We ran DFT (PBE) on ordered Hf₀.₅Zr₀.₅O₂ (Pc, monoclinic) (external pressure of 3 GPa) and found that its me* is 1.46 mₑ.
When Lu4Ti3O12 (R-3) (-1% biaxial strain in the (0001) plane) is calculated with DFT (PBEsol), the me* is 1.43 mₑ.
We ran DFT (PBE) on Ba₂TiSnO₆ (P4/mmm, tetragonal) (under uniaxial strain of -1.2% in the [001] direction) and found that its me* is 0.39 mₑ.
We ran DFT (PBEsol) on KLaHfTiO6 (F-43m) (at 9 GPa) and found that its me* is 0.57 mₑ.